Calculated properties

Task: estimate the r2SCAN meta-GGA result for Sn2Pt3Ti3Ge (space group P3m1).
Answer: calculated density 10.08 g cm⁻³ and atomisation energy per atom 5.54 eV atom⁻¹

Q: What does r2SCAN meta-GGA give for MnU2 (space group P6/mmm)?
A: The calculated density is 17.10 g cm⁻³, the atomisation energy per atom is 4.75 eV atom⁻¹ and the electronic density of states at the Fermi level N(E_F) is 1.387 per eV per atom.

Task: estimate the r2SCAN meta-GGA result for Zn2RhBa (space group R-3m).
Answer: calculated density 6.98 g cm⁻³, energy relative to competing phases 62 meV per atom, atomisation energy per atom 2.94 eV atom⁻¹ and electronic density of states at the Fermi level N(E_F) 0.42 per eV per atom

Task: estimate the r2SCAN+rVV10 result for GaZn2CuSe4 (space group P2221).
Answer: calculated density 5.48 g cm⁻³ and atomisation energy per atom 3.36 eV atom⁻¹

Q: What does r2SCAN+U give for Fe2Co3Cd3O12 (space group Ia-3d)?
A: The calculated density is 5.89 g cm⁻³ and the energy relative to competing phases is 98 meV per atom.

Task: estimate the r2SCAN meta-GGA result for UOTe (space group P4/nmm).
Answer: calculated density 10.19 g cm⁻³ and atomisation energy per atom 5.93 eV atom⁻¹
Experiment gives it a density of 10.55 g/cm³ (tetragonal).

Q: What does r2SCAN+U give for NbFeLi3O5 (space group P1)?
A: The calculated density is 4.45 g cm⁻³ and the energy relative to competing phases is 34 meV per atom.

Task: estimate the r2SCAN meta-GGA result for Tb2S3 (space group Cmcm).
Answer: calculated density 5.95 g cm⁻³
Experimentally, Tb2S3 (type A, Pnma) has a density of 6.35 g/cm³ (calculated (X-ray) density).

Task: estimate the r2SCAN+rVV10 result for LiCaCo(OH)6 (space group R3).
Answer: calculated density 2.88 g cm⁻³, energy relative to competing phases 27 meV per atom and atomisation energy per atom 4.23 eV atom⁻¹

Task: estimate the r2SCAN meta-GGA result for YCo2In (space group Pmma) (no spin).
Answer: calculated density 7.69 g cm⁻³, atomisation energy per atom 4.08 eV atom⁻¹ and electronic density of states at the Fermi level N(E_F) 1.33 per eV per atom

Task: estimate the r2SCAN meta-GGA result for Cs7PdAsP (space group Amm2).
Answer: calculated density 2.49 g cm⁻³ and atomisation energy per atom 1.80 eV atom⁻¹

Task: estimate the r2SCAN meta-GGA result for AlCuCs4Te4 (space group I222).
Answer: calculated density 4.38 g cm⁻³, energy relative to competing phases 24 meV per atom and atomisation energy per atom 2.96 eV atom⁻¹